crystal & system & method & remark & result \\
\hline
amorphous InGaZnO4 of low density (4.75 g/cm³) & In atom (bonded to 6 O; 3.81 Å from the defect) at an O vacancy holding one H (charge +1; as H on metal; the missing O was bonded to 2 Ga and 1 Zn; nearest metals Ga at 1.7 Å, Ga at 1.9 Å, Zn at 2.3 Å, Ga at 3.6 Å and In at 3.8 Å) & r2SCAN & such values missed their lab check, which had only other elements; a learned potential made the glass & ¹¹⁵In C_Q -234 MHz; EFG asymmetry parameter η 0.87 \\
amorphous mixed oxide of indium, gallium and zinc in the atomic proportions 3:1:1 & In atom (bonded to 6 O; 3.89 Å from the defect) at an O vacancy (charge +2; the missing O was bonded to 3 In; nearest metals In at 2.1 Å, In at 2.2 Å, In at 2.3 Å, In at 3.2 Å and In at 3.3 Å) & r2SCAN & such values missed their lab check, which had only other elements; a learned potential made the glass; the sign means little, as η is near 1 & ¹¹⁵In C_Q -180 MHz; EFG asymmetry parameter η 0.97 \\
amorphous In-Ga-Zn oxide (In:Ga:Zn = 4:2:3) & In atom (neighbours O at 2.10, 2.13, 2.14, 2.28 and 2.37 Å; H at 1.91 Å; nearest metal Ga at 3.04 Å; 1.91 Å from the defect) at an O vacancy holding one H (charge -1; as H on metal; the missing O was bonded to 3 In and 1 Zn; nearest metals In at 2.2 Å, In at 2.2 Å, Zn at 2.3 Å, In at 2.3 Å and Ga at 3.2 Å) & r2SCAN & such values missed their lab check, which had only other elements; a learned potential made the glass; it may ionize in a larger cell; metals trap two of the electrons, and in HSE06 such forms are almost never as stable as charge +1 & ¹¹⁵In C_Q 185 MHz; EFG asymmetry parameter η 0.50 \\
amorphous In-Ga-Zn oxide (In:Ga:Zn = 2:1:2) & In atom (bonded to 6 O; 2.66 Å from the defect) at interstitial H (charge -1; as H on metal; nearest metals Ga at 1.7 Å, Ga at 1.8 Å, In at 2.7 Å, Zn at 3.0 Å and Ga at 3.3 Å) & HSE06 on r2SCAN geometries & such values missed their lab check, which had only other elements; a learned potential made the glass; usually not the lowest form at this charge & ¹¹⁵In C_Q 179 MHz \\